Calculated properties

When the TlFeSe₂(100) surface [C2/m] (15.4 Å film) is calculated with LDA (remark: not the ground state; doubtful), the electronic density of states near the Fermi level (within about 0.2 eV) is 0.631 states/eV per atom.
We ran r2SCAN+D3(BJ)-ATM+SOC on the (001) surface of Sr3Au4Cu2 [C2/m] (8.4 Å film) (remark: doubtful) and found that its electronic density of states near the Fermi level (within about 0.2 eV) is 0.351 states/eV per atom.
When the La₂Ni₂In(100) surface [P4/mbm] (3.8 Å film) is calculated with PBEsol, the electronic density of states near the Fermi level (within about 0.2 eV) is 0.768 states/eV per atom.
We ran LDA on the Nb₄Rh(101̄1) surface [R3̄m] (11.4 Å film) and found that its electronic density of states near the Fermi level (within about 0.2 eV) is 1.059 states/eV per atom.
When a (100) film of PdNi4 (about 7 Å thick ({211} on the underlying cubic axes), with Fe for the outermost Ni) is calculated with PBEsol, the electronic density of states near the Fermi level (within about 0.2 eV) is 1.302 states/eV per atom, the spin polarisation of the electronic states near the Fermi level is -70.62 % and the maximum local spin moment is 2.952 Bohr magnetons.
When the (001) surface of rock-salt YS [Fm-3m] (13.6 Å film) is calculated with LDA, the electronic density of states near the Fermi level (within about 0.2 eV) is 0.399 states/eV per atom.
When CaLa₂Zn [P4mm] is calculated with PBEsol, the electronic density of states near the Fermi level (within about 0.2 eV) is 1.155 states/eV per atom, the average vF is 2.911 10⁵ m/s, the GH is 20.38 GPa, the VRH-averaged elastic modulus E is 49.46 GPa, the single-crystal elastic constant C11 is 59.43 GPa and the single-crystal elastic constant C12 is 12.17 GPa.
We ran r²SCAN on the CoTi₂S₄(001) surface [C2/m] (10.2 Å film) and found that its electronic density of states near the Fermi level (within about 0.2 eV) is 0.542 states/eV per atom.
When a 2D slab of vanadium diselenide (VSe₂) [R3m] (2 layers) is calculated with rVV10, the electronic density of states near the Fermi level (within about 0.2 eV) is 0.282 states/eV per atom, the spin polarisation of the electronic states near the Fermi level is -73.33 % and the maximum local spin moment is 0.963 Bohr magnetons.
We ran MGGAC on the Fe₂AlSi(110) surface [P4/mmm] (7.9 Å film) and found that its electronic density of states near the Fermi level (within about 0.2 eV) is 0.447 states/eV per atom, its spin polarisation of the electronic states near the Fermi level is -10.42 % and its maximum local spin moment is 2.449 Bohr magnetons.
We ran HSE06 on the TiW₂NbO₈(100) surface [Cmmm] (10.1 Å film) and found that its electronic density of states near the Fermi level (within about 0.2 eV) is 0.142 states/eV per atom.
When the Hf₅RhSb₂(101) surface [I4/mcm] (12.2 Å film) is calculated with r²SCAN, the electronic density of states near the Fermi level (within about 0.2 eV) is 0.870 states/eV per atom.
When the MgZr₂Pt(110) surface [P4mm] (9.4 Å film) is calculated with HSE06, the electronic density of states near the Fermi level (within about 0.2 eV) is 0.615 states/eV per atom.
When a (100) thin film of FePt₂Ni₈ (about 12 Å thick (on the ordered crystal's own axes), with Pd for the outermost Pt) is calculated with HSE12s, the electronic density of states near the Fermi level (within about 0.2 eV) is 0.197 states/eV per atom, the spin polarisation of the electronic states near the Fermi level is 3.65 % and the maximum local spin moment is 3.379 Bohr magnetons.
We ran r2SCAN+SOC on Y₅PdAl₄ [P4/mmm] and found that its electronic density of states near the Fermi level (within about 0.2 eV) is 0.327 states/eV per atom.
We ran HSE06 on the CoNiCu₄(112̄0) surface [P3m1] (3.7 Å film) and found that its electronic density of states near the Fermi level (within about 0.2 eV) is 0.220 states/eV per atom and its spin polarisation of the electronic states near the Fermi level is -1.09 %.
When the (001) surface of Au8InSn2 [C2/m] (12.9 Å film) is calculated with r²SCAN, the electronic density of states near the Fermi level (within about 0.2 eV) is 0.280 states/eV per atom.
When the Mg₃Pd₄Al₂(101̄1) surface [P3̄m1] (10.3 Å film) is calculated with r2SCAN+rVV10, the electronic density of states near the Fermi level (within about 0.2 eV) is 0.376 states/eV per atom.
We ran PBEsol on the Pd₃As₂(010) surface [Ibam] (5.1 Å film) and found that its electronic density of states near the Fermi level (within about 0.2 eV) is 0.584 states/eV per atom.
We ran r²SCAN on the TiTaMoIr(110) surface [F4̄3m] (4.4 Å film) and found that its electronic density of states near the Fermi level (within about 0.2 eV) is 0.810 states/eV per atom.
When a (112̄0) thin film of Ta₄SnC₂P (about 8 Å thick (on the ordered crystal's own axes)) is calculated with HSE03, the electronic density of states near the Fermi level (within about 0.2 eV) is 0.430 states/eV per atom.
When the (110) surface of Ta4Nb2C5 [C2/m] (9.0 Å film) is calculated with r2SCAN+SOC, the electronic density of states near the Fermi level (within about 0.2 eV) is 0.459 states/eV per atom.
When LaIr2Al2 [P4/nmm] is calculated with PBEsol, the electronic density of states near the Fermi level (within about 0.2 eV) is 0.487 states/eV per atom, the GH is 42.80 GPa, the VRH-averaged elastic modulus E is 116.6 GPa, the single-crystal elastic constant C11 is 208.0 GPa, the single-crystal elastic constant C12 is 94.39 GPa and the single-crystal elastic constant C13 is 114.3 GPa.
We ran GAM on a (010) thin film of Ni₃AsS (about 13 Å thick (on the ordered crystal's own axes)) and found that its electronic density of states near the Fermi level (within about 0.2 eV) is 0.724 states/eV per atom.
We ran r2SCAN+SOC on the (10-10) surface of Mg3Y2Cu [P63/mmc] (5.1 Å film) (remark: doubtful) and found that its electronic density of states near the Fermi level (within about 0.2 eV) is 0.970 states/eV per atom.
We ran r²SCAN on the CoPt₃Ni₂(100) surface [C2/m] (19.4 Å film) and found that its electronic density of states near the Fermi level (within about 0.2 eV) is 0.899 states/eV per atom, its spin polarisation of the electronic states near the Fermi level is -59.14 % and its maximum local spin moment is 2.192 Bohr magnetons.
We ran r²SCAN on a (100) film of YNiSiN (about 7 Å thick (on the ordered crystal's own axes), with Co for the outermost Ni) and found that its electronic density of states near the Fermi level (within about 0.2 eV) is 0.361 states/eV per atom.
We ran r2SCAN+D3(BJ) on the ZrRhCuIn(110) surface [F4̄3m] (6.8 Å film) and found that its electronic density of states near the Fermi level (within about 0.2 eV) is 0.622 states/eV per atom.
When the HfNb₂IrO₈(100) surface [Cmmm] (10.2 Å film) is calculated with HSE06, the electronic density of states near the Fermi level (within about 0.2 eV) is 0.308 states/eV per atom.
When the YNbSn(100) surface [P4/nmm] (4.2 Å film) is calculated with HISS (remark: doubtful), the electronic density of states near the Fermi level (within about 0.2 eV) is 0.925 states/eV per atom.
We ran HSE06 on molybdenum sesquioxide (Mo₂O₃) [R3̄c] and found that its electronic density of states near the Fermi level (within about 0.2 eV) is 0.110 states/eV per atom.
We ran LDA on the Ba₃Ag₄Sn₂(001) surface [C2/m] (9.3 Å film) and found that its electronic density of states near the Fermi level (within about 0.2 eV) is 0.753 states/eV per atom.